Computed values

formula, symmetry, case, method, remark, result
Cd5MgSe2Te4, P3m1, -, HSE06, -, theoretical smallest direct gap 1.284 eV
Cl4Si, C2/c, -, DD-r2SCANH, -, theoretical smallest direct gap 9.739 eV; median energy of the optical transitions 14.61 eV
Ag3PSe4, Pmn21, +1.5% biaxial strain in the (001) plane, PBEsol, -, theoretical smallest direct gap 0.443 eV
Ga3Al2P4Sb, Cm, -, PBEsol+D3, -, theoretical smallest direct gap 0.934 eV
C6H14N4O6, P21/c, ε_biax = +3% in the (100) plane, HSE06+D3, -, "theoretical smallest direct gap 4.785 eV; hole mass (harmonic mean over directions) 6.111 m_e; energy relative to the unstrained cell 0.861 meV/atom; mean in-plane stress, positive in tension 0.573 GPa"
B3GaN2P2, -, "ultrathin sheet, uniaxial strain ε_yy = -2%, y in-plane and ⊥ shortest lattice vector", HSEsol, doubtful: the cell may not be fully relaxed, theoretical smallest direct gap 3.114 eV
Cu2CdSiSe4, Pmn21, -, HSE06, -, theoretical smallest direct gap 1.599 eV; median energy of the optical transitions 5.850 eV
As2CsO8Ta, C2/m, ε_biax = +1% in the (010) plane, LC-ωPBE, -, theoretical smallest direct gap 10.87 eV
C9H11NO3, P1, at 2 GPa, HSE06+D3(BJ), doubtful: the cell isn't fully relaxed, theoretical smallest direct gap 4.510 eV
F2O6P2Si, P-3, "+1.5% equibiaxial strain in (0001), other strain components zero", r2SCAN+D3(BJ), -, theoretical smallest direct gap 7.398 eV
AgAuSiTe4Zn, I-4, -, MN15, -, theoretical smallest direct gap 1.717 eV
Bi6O8S, R-3, at 5 GPa, LDA, -, theoretical smallest direct gap 1.800 eV
Hg4SSe2Te, P-4m2, on the lattice of Cd4SSe2Te, HSE06, "doubtful: the k-mesh, or the interpolation on it, may be too coarse", theoretical smallest direct gap 0.159 eV
Sr8Te3SeH8, C2/m, -, HSE06, -, theoretical smallest direct gap 2.486 eV
AgCu3Si2Te8Zn2, C2, -, HSE06, -, theoretical smallest direct gap 1.023 eV; median energy of the optical transitions 4.450 eV
AuCu3S2, R32, +1.5% [0001] uniaxial strain, HSE06, -, theoretical smallest direct gap 1.990 eV